DD-RSH-CAM run on diamond-cubic germanium (space group Fd-3m, #227), substitutional Cr impurity (CrGe) (remark: an unsure finite-size correction; unreliable, as a larger cell changes the relaxation energy greatly; this method missed its lab check on levels) finished: mean phonon energy of the q → q − 1 electron-capture transition with q = 0 = 21 meV
DD-RSH-CAM run on zinc-blende GaAs (space group F-43m), K on Ga's site (remark: a charge may not be stable; unreliable, as a larger cell changes the relaxation energy greatly) finished: avg. phonon energy (h⁺ capture at q = -2) = 15 meV
HSE06 hybrid DFT run on zincblende Ge0.5Si0.5, substitutional Mn impurity at the Ge site (MnGe) (remark: unreliable, as a larger cell changes the relaxation energy greatly; this method missed its lab check on levels) finished: mean phonon energy of the q → q − 1 electron-capture transition with q = 0 = 33 meV